Computed values

B at the coincidence-lattice interface between Cu(111) and Si-terminated 3C-SiC(111) (one impurity atom per 0.72 nm², near-coincidence match of 13:9 surface cells, in-plane rotation 13.9°, misfit accommodated by straining SiC -1.4% and -1.4%) was studied in DFT-r2SCAN (remark: this method missed its lab check; an idealized interface, with no sites tried inside the SiC; the conductor would break within itself first; includes a transfer of charge that parted faces wouldn't have), where its Rice-Wang change in cleavage work per impurity atom (negative when embrittling), impurity left on the SiC side of the cleaved interface equals -1.31 eV and its change in work of separation per unit area, solute on the SiC fracture surface equals -0.29 J/m2.
Within DFT-PBEsol, hafnium at the coincidence-lattice interface of molybdenum (110) with the titanium-terminated (111) face of TiN (one impurity atom per 0.98 nm², near-coincidence match of 14:13 surface cells, in-plane rotation 0.8°, misfit accommodated by straining TiN 0.2% and -2.7%) (remark: the same calculation in r2SCAN missed its lab check; an idealized interface, with no sites tried inside the TiN) is found to have a Rice-Wang change in cleavage work per impurity atom (negative when embrittling), impurity left on the TiN side of the cleaved interface of 1.58 eV.
W at the coincidence interface of Cu(111) with two sheets of graphene (0.66 nm² per solute atom, 12:13 coincidence of surface unit cells, 16.1° in-plane rotation, strain in graphene of -1.5% and -1.5%) was studied in rev-vdW-DF2 (remark: the same calculation in r2SCAN missed its lab check; an idealized interface, with no sites tried inside the graphene), where its segregation-induced change in the ideal work of separation per solute atom left on the graphene side (Rice-Wang, negative = embrittling) equals 6.03 eV.
Within DFT-r2SCAN, Sc at the coincidence-site interface formed by joining Cu(111) to Ru(0001) (Γ = 1/0.72 atoms/nm², 13:12 interface supercell, twisted by 16.1°, Ru lattice strained -2.7% and -2.7%) (remark: this method missed its lab check; an idealized interface, with no sites tried inside the Ru; the conductor would break within itself first) is found to have a Rice-Wang change in work of separation per solute atom, solute on the Ru fracture surface (negative if embrittling) of -0.38 eV and a ΔW_sep (solute on the Ru fracture surface) of -0.08 J/m2.
Ti substituting for Ni at the Σ7 (321)[-111] symmetric tilt grain boundary in CsCl-type NiAl (one solute atom per 0.92 nm²) was studied in RPBE (remark: not checked against measurements), where its ΔW_sep per solute atom (Rice-Wang), solute at the most stable site of either fracture surface, negative for embrittlement equals 0.26 eV.
Within DFT-r2SCAN, Rh at the coincidence interface of Cu(111) with β-Si3N4(0001) (one solute atom per 0.50 nm², matched at 9:1 surface cells, rotated by 0°, Si3N4 strained by -0.3% and -0.3%) (remark: this method missed its lab check; an idealized interface, with no sites tried inside the Si3N4; the conductor would break within itself first; the fracture surfaces are metastable) is found to have a Rice-Wang change in work of separation per solute atom, solute on the Cu fracture surface (negative if embrittling) of 0.38 eV and a ΔW_sep (solute on the Cu fracture surface) of 0.12 J/m2.
Within DFT-PBEsol, Pd segregant at the Ti-terminated Rh(111)/TiN(111) coincidence interface (one impurity atom per 1.00 nm², near-coincidence match of 16:13 surface cells, in-plane rotation 13.9°, misfit accommodated by straining TiN -0.4% and -0.4%) (remark: the same calculation in r2SCAN missed its lab check; an idealized interface, with no sites tried inside the TiN; the conductor would break within itself first) is found to have a Rice-Wang change in work of separation per solute atom, solute on the Rh fracture surface (negative if embrittling) of -0.33 eV.
Within DFT-PBEsol, Al at the coincidence-site interface formed by joining Mo(110) to Ti(0001) (Γ = 1/1.05 atoms/nm², 15:14 interface supercell, twisted by 0.4°, Ti lattice strained 1.4% and -0.6%) (remark: the same calculation in r2SCAN missed its lab check; an idealized interface, with no sites tried inside the Ti; the partner has distorted; a lower, rearranged form isn't counted; may depend strongly on the coverage) is found to have a Rice-Wang change in work of separation per solute atom, solute on the Mo fracture surface (negative if embrittling) of 0.00 eV.
Within DFT-r2SCAN, Hf at the Σ9 (114)[1-10] symmetric tilt grain boundary in bcc Mo (one solute atom per 0.84 nm²) (remark: only its sign was checked against measurements) is found to have a ΔW_sep per solute atom (Rice-Wang), solute at the most stable site of either fracture surface, negative for embrittlement of 0.47 eV and a change in work of separation per unit area (solute at its most stable site on either fracture surface) of 0.09 J/m2.
the Ta_Al substitutional defect at the NiAl(110)/Ru(0001) coincidence-lattice interface (Γ = 1/0.93 atoms/nm², 8:15 interface supercell, twisted by 30°, Ru lattice strained -0.2% and -2.2%) was studied in DFT-r2SCAN (remark: this method missed its lab check; an idealized interface, with no sites tried inside the Ru; the conductor would break within itself first), where its Rice-Wang change in cleavage work per impurity atom (negative when embrittling), impurity left on the NiAl side of the cleaved interface equals 0.28 eV and its change in work of separation per unit area, solute on the NiAl fracture surface equals 0.05 J/m2.
Within RPBE, Ru solute at the Ir(111)∥bcc-Ta(110) CSL interface (Γ = 1/0.77 atoms/nm², 6:5 interface supercell, twisted by 19.5°, Ta lattice strained 0.8% and -1.3%) (remark: the same calculation in r2SCAN missed its lab check; an idealized interface, with no sites tried inside the Ta; the conductor would break within itself first) is found to have a Rice-Wang change in work of separation per solute atom, solute on the Ir fracture surface (negative if embrittling) of -0.12 eV.
Sb substituting for Si at the coincidence interface of C54 TiSi2(001) with Ti-terminated TiN(111) (one solute atom in 1.38 nm², cells matched 7:19 at the surfaces, in-plane twist 4.2°, TiN strains -3.1% and -3.6%, abc setting ordered shortest to longest) was studied in RPBE (remark: the same calculation in r2SCAN missed its lab check; an idealized interface, with no sites tried inside the TiN; the host has moments that may be an artifact; the interface was relaxed in a higher electronic state; the conductor would break within itself first), where its Rice-Wang change in cleavage work per impurity atom (negative when embrittling), impurity left on the TiN side of the cleaved interface equals -2.02 eV.
Sn-doped Σ3 (112)[1-10] symmetric tilt grain boundary in bcc W (area per solute atom of 0.74 nm²) was studied in DFT-PBEsol (remark: only its sign in r2SCAN was checked against measurements), where its ΔW_sep per solute atom (Rice-Wang), solute at the most stable site of either fracture surface, negative for embrittlement equals -3.01 eV.
interfacial In in the Rh(111)/Si3N4(0001) coincidence interface (beta polymorph of Si3N4) (one impurity atom per 1.56 nm², near-coincidence match of 25:3 surface cells, in-plane rotation 30°, misfit accommodated by straining Si3N4 2% and 2%) was studied in DFT-PBEsol (remark: the same calculation in r2SCAN missed its lab check; an idealized interface, with no sites tried inside the Si3N4; the fracture surfaces are metastable), where its Rice-Wang change in work of separation per solute atom, solute on the Rh fracture surface (negative if embrittling) equals -0.66 eV.
S at the coincidence interface of Cu(111) with two sheets of 2H-MoS2 (one impurity atom per 1.04 nm², near-coincidence match of 19:12 surface cells, in-plane rotation 6.6°, misfit accommodated by straining MoS2 -0.2% and -0.2%) was studied in r2SCAN+rVV10 (remark: the same calculation in r2SCAN missed its lab check; an idealized interface, with no sites tried inside the MoS2; includes a transfer of charge that parted faces wouldn't have), where its Rice-Wang change in cleavage work per impurity atom (negative when embrittling), impurity left on the MoS2 side of the cleaved interface equals 1.53 eV and its change in work of separation per unit area, solute on the MoS2 fracture surface equals 0.24 J/m2.
Within DFT-PBEsol, the Ti_Sc substitutional defect at the Al3Sc(111)/Ru(0001) coincidence-lattice interface (Γ = 1/0.87 atoms/nm², 3:13 interface supercell, twisted by 16.1°, Ru lattice strained 2.7% and 2.7%) (remark: the same calculation in r2SCAN missed its lab check; an idealized interface, with no sites tried inside the Ru; the conductor would break within itself first) is found to have a Rice-Wang change in work of separation per solute atom, solute on the Ru fracture surface (negative if embrittling) of 1.67 eV.
Pb at the coincidence interface of Cu(111) with N-terminated TiN(111) (one solute atom per 0.66 nm², matched at 4:3 surface cells, rotated by 30°, TiN strained by -2.4% and -2.4%) was studied in DFT-PBEsol (remark: the same calculation in r2SCAN missed its lab check; an idealized interface, with no sites tried inside the TiN), where its Rice-Wang change in cleavage work per impurity atom (negative when embrittling), impurity left on the TiN side of the cleaved interface equals -3.72 eV.
As substituted at Si sites of the B20 CoSi(001)/Ti(0001) coincidence interface (Γ = 1/1.15 atoms/nm², 6:15 interface supercell, twisted by 0°, Ti lattice strained 3.4% and -0.5%) was studied in DFT-r2SCAN (remark: this method missed its lab check; an idealized interface, with no sites tried inside the Ti; the partner has distorted; r2SCAN probably overstates its magnetism; a lower structure may exist; a lower, rearranged form isn't counted; may not be fully relaxed; the host has moments that may be an artifact; the interface was relaxed in a higher electronic state; the conductor would break within itself first), where its Rice-Wang change in work of separation per solute atom, solute on the Ti fracture surface (negative if embrittling) equals -0.76 eV and its ΔW_sep (solute on the Ti fracture surface) equals -0.11 J/m2.
Ru substituting for W at the coincidence interface of tetragonal WSi2(110) with Si-terminated 3C-SiC(111) (one impurity atom per 0.71 nm², near-coincidence match of 4:9 surface cells, in-plane rotation 0.2°, misfit accommodated by straining SiC -1.7% and -2.5%) was studied in DFT-r2SCAN (remark: this method missed its lab check; an idealized interface, with no sites tried inside the SiC; includes a transfer of charge that parted faces wouldn't have), where its Rice-Wang change in cleavage work per impurity atom (negative when embrittling), impurity left on the SiC side of the cleaved interface equals 2.98 eV and its change in work of separation per unit area, solute on the SiC fracture surface equals 0.67 J/m2.
Within RPBE, P substituted at Sc sites of the Al3Sc(111)/3C-SiC(111) coincidence interface, Si-terminated on the 3C-SiC side (one impurity atom per 1.16 nm², near-coincidence match of 4:13 surface cells, in-plane rotation 13.9°, misfit accommodated by straining SiC 4.1% and 4.1%) (remark: the same calculation in r2SCAN missed its lab check; an idealized interface, with no sites tried inside the SiC; the conductor would break within itself first; includes a transfer of charge that parted faces wouldn't have) is found to have a Rice-Wang change in cleavage work per impurity atom (negative when embrittling), impurity left on the SiC side of the cleaved interface of -0.28 eV.
Rh Σ5 (001) twist GB (fcc) with Re (area per solute atom of 0.72 nm²) was studied in RPBE (remark: only its sign in r2SCAN was checked against measurements), where its ΔW_sep per solute atom (Rice-Wang), solute at the most stable site of either fracture surface, negative for embrittlement equals -0.16 eV.
Within RPBE, Mn on the Si site at the (101) twin boundary in MnP-type NiSi (area per solute atom of 1.01 nm²) (remark: not checked against measurements; the fracture surfaces are metastable) is found to have a ΔW_sep per solute atom (Rice-Wang), solute at the most stable site of either fracture surface, negative for embrittlement of 0.12 eV.
Within DFT-r2SCAN, Co on the Ti site at the (131) twin boundary in C54 TiSi2 (1 solute atom per 0.73 nm², axes chosen with a < b < c) (remark: not checked against measurements) is found to have a Rice-Wang embrittlement energy per solute atom, signed negative for embrittlers and positive for cohesion enhancers, solute not redistributed after cleavage of -0.37 eV, a change in work of separation per unit area (solute left in its as-cleaved position) of -0.08 J/m2 and a surface segregation energy from a substitutional site in bulk TiSi2, solute left at its as-cleaved site (negative if bound) of -1.13 eV.
Within RPBE, Hf at the Cu/SiO2 coincidence phase boundary, (111) plane of Cu against the O-terminated (0001) plane of α-quartz SiO2 (one impurity atom per 0.66 nm², near-coincidence match of 4:1 surface cells, in-plane rotation 0°, misfit accommodated by straining SiO2 2.8% and 2.8%) (remark: the same calculation in r2SCAN missed its lab check; an idealized interface, with no sites tried inside the SiO2; may depend strongly on the coverage; the conductor would break within itself first; the bare oxygen-rich face may have a lower form) is found to have a Rice-Wang change in work of separation per solute atom, solute on the Cu fracture surface (negative if embrittling) of 3.28 eV.
Mg substituting for Ir at the Σ3 (111)[1-10] symmetric tilt grain boundary in CsCl-type IrAl (one solute atom per 0.62 nm²) was studied in DFT-r2SCAN (remark: not checked against measurements; the fracture surfaces are metastable), where its ΔW_sep per solute atom (Rice-Wang), solute at the most stable site of either fracture surface, negative for embrittlement equals -1.92 eV, its change in work of separation per unit area (solute at its most stable site on either fracture surface) equals -0.50 J/m2 and its surface segregation energy from a substitutional site in bulk IrAl, solute at its most stable site on either fracture surface (negative if bound) equals -2.78 eV.
Within DFT-r2SCAN, the Cu-for-Mo substitution at the coincidence interface of N-terminated wurtzite AlN(000-1) on tetragonal MoSi2(110) (one impurity atom per 0.71 nm², near-coincidence match of 4:9 surface cells, in-plane rotation 0.1°, misfit accommodated by straining AlN -2.8% and -3.1%) (remark: this method missed its lab check; an idealized interface, with no sites tried inside the AlN; may depend strongly on the coverage; the conductor would break within itself first; the fracture surfaces are metastable) is found to have a Rice-Wang change in cleavage work per impurity atom (negative when embrittling), impurity left on the MoSi2 side of the cleaved interface of -1.86 eV and a change in work of separation per unit area, solute on the MoSi2 fracture surface of -0.42 J/m2.
W at the Ru(0001)/β-Si3N4(0001) coincidence interface (one impurity atom per 1.58 nm², near-coincidence match of 25:3 surface cells, in-plane rotation 30°, misfit accommodated by straining Si3N4 2.6% and 2.6%) was studied in DFT-PBEsol (remark: the same calculation in r2SCAN missed its lab check; an idealized interface, with no sites tried inside the Si3N4; the fracture surfaces are metastable; includes a transfer of charge that parted faces wouldn't have), where its Rice-Wang change in cleavage work per impurity atom (negative when embrittling), impurity left on the Si3N4 side of the cleaved interface equals 2.63 eV.
Within DFT-r2SCAN, Zr solute at the (11-21)[1-100] symmetrical tilt grain boundary in hcp Ru (area per solute atom of 0.84 nm²) (remark: only its sign was checked against measurements; the host has moments that may be an artifact) is found to have a ΔW_sep per solute atom (Rice-Wang), solute at the most stable site of either fracture surface, negative for embrittlement of -1.40 eV and a change in work of separation per unit area (solute at its most stable site on either fracture surface) of -0.27 J/m2.
Within DFT-PBEsol, Ge at the Σ11 (113)[1-10] symmetric tilt grain boundary in fcc Ir (one solute atom per 0.86 nm²) (remark: only its sign in r2SCAN was checked against measurements) is found to have a Rice-Wang embrittlement energy per solute atom, signed negative for embrittlers and positive for cohesion enhancers, solute not redistributed after cleavage of -1.59 eV.
Within DFT-PBEsol, Mn substituting for Si at the Σ5 (310)[001] symmetric tilt grain boundary in fluorite CoSi2 (one solute atom per 0.89 nm²) (remark: not checked against measurements; the fracture surfaces are metastable) is found to have a ΔW_sep per solute atom (Rice-Wang), solute at the most stable site of either fracture surface, negative for embrittlement of -1.59 eV.
Within DFT-PBEsol, Mn substituting for Si at the coincidence interface of B20 CoSi(001) with O-terminated α-quartz SiO2(0001) (one solute atom per 1.54 nm², matched at 8:7 surface cells, rotated by 0°, SiO2 strained by 2.9% and 1.8%) (remark: the same calculation in r2SCAN missed its lab check; an idealized interface, with no sites tried inside the SiO2; the partner has distorted; the host has moments that may be an artifact; the interface was relaxed in a higher electronic state; the fracture surfaces are metastable; the conductor would break within itself first; the bare oxygen-rich face may have a lower form) is found to have a Rice-Wang change in cleavage work per impurity atom (negative when embrittling), impurity left on the CoSi side of the cleaved interface of -0.11 eV.
W_Al at the NiAl(110)/α-quartz SiO2(0001) coincidence interface with O-terminated SiO2 (one impurity atom per 1.74 nm², near-coincidence match of 15:8 surface cells, in-plane rotation 30°, misfit accommodated by straining SiO2 2.9% and 0.8%) was studied in DFT-PBEsol (remark: the same calculation in r2SCAN missed its lab check; an idealized interface, with no sites tried inside the SiO2; the partner has distorted; the conductor would break within itself first; the fracture surfaces are metastable; the bare oxygen-rich face may have a lower form), where its Rice-Wang change in cleavage work per impurity atom (negative when embrittling), impurity left on the NiAl side of the cleaved interface equals 0.05 eV.